Simulation summary

interstitial H at the Σ5 (210)[001] symmetric tilt grain boundary in diamond-cubic Si, q = +1, areal solute density of 1 per 0.99 nm² | r2SCAN (remark: not checked against measurements; no finite-size charge correction) | segregation energy from an interstitial site in bulk Si (negative if bound) (most stable site): -0.38 eV